First-principles data

r2SCAN+rVV10 predicts that As1 Sn2 Te3 Y6 [C2/m] has an average Bader volume per Y atom of 17.0 Å3, an average Bader volume per Sn atom of 41.4 Å3, an average Bader volume per As atom of 35.8 Å3 and an average Bader volume per Te atom of 41.6 Å3.

r2SCAN+U shifted to the HSE06 gap gives B2 Mn1 O6 Tl1 [P1̄] a direct absorption onset at α = 1 μm⁻¹ of 3.20 eV, a computed absorption onset relative to the band gap of 0.17 eV, a direct absorption onset at α = 10 μm⁻¹ of 4.03 eV, a direct optical absorption coefficient α at λ = 589 nm of 0.00 per μm and a theoretical maximum power conversion efficiency of a 0.5 μm thick solar cell from direct absorption of 2.1 %.

r2SCAN+rVV10 shifted to the HSE06 gap predicts that C₈H₆ClNO [P2₁/c] has a refractive index extrapolated to infinite wavelength of 1.80, an ε_inf of 3.23, a RI at 589 nm of 1.85, a long-wavelength Δn of 0.472, an optical birefringence at 589 nm of 0.534 and a reciprocal dispersive power of 21.

r2SCAN+rVV10 gives Al1 Cs1 Po2 [C2/c] a Cs 5p electron count per atom (filled states) of 6.0, a normalized first moment of the occupied Cs 5p projected density of states about the VBM of -8.83 eV, an Al 3p electron count per atom (filled states) of 1.8, a normalized first moment of the occupied Al 3p projected density of states about the VBM of -4.30 eV, a Po 6p electron count per atom (filled states) of 4.6 and a normalized first moment of the occupied Po 6p projected density of states about the VBM of -1.69 eV.

r2SCAN gives the scandium ruthenium phosphide Sc₂RuP [Amm2] an incompressibility of 120 GPa.

r2SCAN predicts that ordered Pd₇Sb₀.₅As₀.₅ [Amm2] has a Vzz(Sb) of -1.44 ×10²¹ V/m², an antimony electric field gradient (EFG) asymmetry parameter of 0.25, a Sb quadrupolar coupling constant CQ (absolute value) of 18.9 MHz, a highest zero-field quadrupole resonance frequency of the Sb nuclei of 5.61 MHz, a Vzz(As) of 1.72 ×10²¹ V/m² and an arsenic electric field gradient (EFG) asymmetry parameter of 0.53.

r2SCAN+U predicts that Ca1 Cr1 Nb1 O6 Sr1 [Pc] has an elastic constant C11 of 302 GPa, an elastic constant C12 of 124 GPa, an elastic constant C13 of 115 GPa, an elastic constant C22 of 299 GPa, an elastic constant C23 of 103 GPa and an elastic constant C33 of 323 GPa.

r2SCAN gives Ag2BiTeO6 [R-3] an average volume per atom of 13.3 Å³/atom.

r2SCAN predicts that the lanthanum platinum tin silicide LaPt₂SnSi [P4/nmm] has an average Bader charge of La of 1.67 e, an average Bader charge of Pt of -1.43 e, an average Bader charge of Sn of 0.34 e and an average Bader charge of Si of 0.85 e.

r2SCAN gives MgZr intermetallic [P3̄m1] an average volume per atom of 23.3 Å³/atom.

r2SCAN predicts that mu-Ta₇Fe₆ has a density of states at the Fermi energy of 0.72 per eV per atom.

r2SCAN+rVV10 gives the calcium lanthanum tin nitride CaLa₂SnN [P4/mmm] a plasma energy ħω_p of 3.21 eV, a root mean square (RMS) electron velocity on the Fermi surface of 4.79 ×10⁵ m/s, an interconnect figure of merit ρλ of 23.3 ×10⁻¹⁶ Ω m², a minimum unscreened plasma frequency of 3.16 eV, an ωp,max of 3.23 eV and a resistivity × MFP along the best axis of 22.9 ×10⁻¹⁶ Ω m².